Calculated properties

PBE predicts that rhombohedral Li₂Cd₂NP (R3m) has a density of states within about 0.2 eV of the Fermi level of 0.053 states/eV per atom.
PBEsol predicts that fluorite-type magnesium fluoride has a static dielectric constant of 9.5. Experimentally, MgF2 (phase not stated) has a static permittivity of 5.5 (at radar frequencies).